Simulation summary

| crystal | symmetry | method | result |
|---|---|---|---|
| K5Pa3Se8 | R-3m | r²SCAN+rVV10 | formation enthalpy -1.60 eV/atom |
| La2Rh5GaB2 | P4/mbm | r2SCAN | main component Vzz of the EFG tensor at La 30.0 ×10²¹ V/m²; ηQ(La) 0.29; La quadrupolar coupling magnitude 149 MHz; La NQR frequency ν_NQR (highest line) 31.8 MHz; main component Vzz of the EFG tensor at Ga 6.30 ×10²¹ V/m²; ηQ(Ga) 0.00 |
| W2RhIr5 | Amm2 | r2SCAN | worst-axis resistivity scaling figure of merit ρ0 × λ 12.4 ×10⁻¹⁶ Ω m² |
| CaPt5 | P6/mmm | r2SCAN | worst-axis resistivity scaling figure of merit ρ0 × λ 14.7 ×10⁻¹⁶ Ω m² |
| Ca3Cr2O7 | Cmc21 | HSE06 | magnitude of the largest Cr magnetic moment within atomic spheres 1.63 μB |
| Li8RhO6 | R-3 | r2SCAN | mean atoms-in-molecules (AIM) basin volume for Li 2.8 Å^3; mean atoms-in-molecules (AIM) basin volume for Rh 11.2 Å^3; mean atoms-in-molecules (AIM) basin volume for O 15.0 Å^3 |
| SrYIn | Pnma | r2SCAN | volume 34.4 Å³ per atom |
| Ca2Pt2Sb | C2/c | r2SCAN | mean Bader charge on calcium atoms 1.40 e; mean Bader charge on platinum atoms -1.25 e; mean Bader charge on antimony atoms -0.30 e |
| NbP2Se6 | P1 | r²SCAN+rVV10 | magnetization 0.050 T |
| Ca3Rh8In | R3m | r2SCAN | Fermi-level density of states 0.89 per eV per atom |
| Sc10In3Te3 | P-62m | r2SCAN | bulk modulus K 73 GPa |
| Sc2Pt4AlGe | Amm2 | r2SCAN | unscreened Drude ħω_p 3.51 eV; lowest of the three principal unscreened plasma energies 2.35 eV; lowest plasmon excitation energy 12.94 eV; opaque-surface solar absorptance α_sol 49 %; visible light transmission (VLT) through a 10 nm film 22 %; width of the photon-energy range with hyperbolic dispersion 0.00 eV |
| Ca4Pt3Ge | Pmm2 | r2SCAN | N_3d(EF) of Ca in states/(eV·Ca atom) 0.30; N_5d(EF) of Pt in states/(eV·Pt atom) 0.19; N_4s(EF) of Ge in states/(eV·Ge atom) 0.017; N_4p(EF) of Ge in states/(eV·Ge atom) 1.08 |
| KPdPS4 | P42/mnm | r²SCAN+rVV10 | bandgap pressure coefficient αP -40.7 meV/GPa; calculated slope of Eg versus the natural logarithm of volume 0.74 eV; calculated change in the smallest direct energy gap per unit volumetric strain 1.03 eV; bulk modulus −V(∂P/∂V) 18.1 GPa |
| TlCaRhF6 | Imma | r2SCAN | mean atoms-in-molecules (AIM) basin volume for Tl 36.2 Å^3; mean atoms-in-molecules (AIM) basin volume for Ca 11.6 Å^3; mean atoms-in-molecules (AIM) basin volume for Rh 12.1 Å^3; mean atoms-in-molecules (AIM) basin volume for F 15.9 Å^3 |
| Ca2NpIr3 | R-3m | r2SCAN | formation enthalpy -0.59 eV/atom |